Simulation summary

crystal  space group  case  functional  result
tetragonal SiGe₄C₃  I4̄2m, #121  -  GFN1-xTB (tight binding)  bulk modulus K 124 GPa
Pd12AuIn3  P4/mmm  neutral Pd vacancy (site 3 of 5), 32-atom cell, from the pure elements  PBEsol  ΔEf 1.25 eV
tetragonal TiPd₂  I4/mmm, #139  substitutional Li on the Pd site (Li_Pd), 1 in 18  r2SCAN+rVV10+SOC  ΔE_sub 0.53 eV
Y5Zn  P4/mmm  -  PBEsol  V/N 27.8 Å^3/atom